Computed values

NaLaSn2O6 in P4/mmm, #123 | PBE (remark: doubtful: it includes the strain energy of another functional's geometry) | heat of formation -2.1 eV per atom
Hf2NbCN2 in Imm2 | PET-MAD-S 1.6 (machine-learned potential) | heat of formation -1.5 eV per atom